DFT results

NaCl-type zirconium monoboride; LDA; computed bandgap energy: 0.00 eV; vs observed: band gap = 0 eV (cubic, a metal, no gap)
Sn2HfGeSi2N8 (Cm, no. 8); HSE06@PBE; computed bandgap energy: 2.23 eV
Ga4NAs3 (Cmmm), on the lattice of In4NAs3; PBE; computed bandgap energy: 0.00 eV
BiOCl (P4/nmm), on the lattice of YOCl; vdW-DF-cx; computed bandgap energy: 2.34 eV; vs observed: unstrained BiOCl (tetragonal, P4/nmm): band gap = 3.2 eV
Pb2OF5 (C2/m); HSE06; computed bandgap energy: 1.83 eV
LaScF6 (P2/m), on the lattice of LaLuF6; PBE0; computed bandgap energy: 7.85 eV
PdNiSi2 (Pmn2_1, no. 31); LAK; computed bandgap energy: 0.00 eV
tungsten(IV) sulfide (WS2), nanosheet, keeping the WSe2 lattice; optB88-vdW; computed bandgap energy: 0.80 eV
AlIn (P4/mmm, no. 123); PBEsol; computed bandgap energy: 0.00 eV
Zr3VC4 (Pm-3m, no. 221), +2% biaxial (110) strain at constant perpendicular cell length; PBEsol; computed bandgap energy: 0.00 eV
In2GeSiO7 (Cm); PBE0@PBE; computed bandgap energy: 5.01 eV
BaSrMn2O6 (P-6m2, no. 187), uniaxial [1-100] strain of -2.4%; rSCAN (remark: not the ground state); computed bandgap energy: 1.14 eV
InGa2AlO6 (Cm, no. 8); HSE06@PBE; computed bandgap energy: 4.07 eV
InGa2Al3N6 (P3m1, no. 156), uniaxial ε_[0001] = -3%, ε_⊥ = 0; HSE06@PBE; computed bandgap energy: 2.58 eV
Cu4SnBi10 (R3m, no. 160), keeping the Cu4SnSb10 lattice; HSE06; computed bandgap energy: 0.00 eV
ScAlN2 (I41/amd); optB86b-vdW; computed bandgap energy: 0.98 eV
CdMn3Se4 (P3m1, no. 156), biaxial ε_∥ = +0.8%, (0001) plane; PBE0; computed bandgap energy: 2.29 eV
GeSi11 (P3m1, no. 156); r2SCAN+SOC; computed bandgap energy: 0.70 eV
rhombohedral KNbO3 (R3m), +0.8% biaxial strain in the (0001) plane; GW (G₀W₀@PBE); computed bandgap energy: 3.95 eV
MgCo6Ge6 (P6/mmm, no. 191), +1% biaxial (10-10) strain at constant perpendicular cell length; PBE; computed bandgap energy: 0.00 eV
Co4Ge7Si (C2, no. 5), uniaxial [100] strain of -0.75%; RPBE; computed bandgap energy: 0.00 eV
CaAl2HfO6 (Imm2, no. 44), keeping the SrAl2HfO6 lattice; HSE06@PBE; computed bandgap energy: 5.95 eV
GeSiO4 (Pmma, no. 51); SCAN; computed bandgap energy: 4.69 eV
Cd5ZnP2BiAs (Amm2), +3% biaxial strain in the (001) plane; PBE; computed bandgap energy: 0.00 eV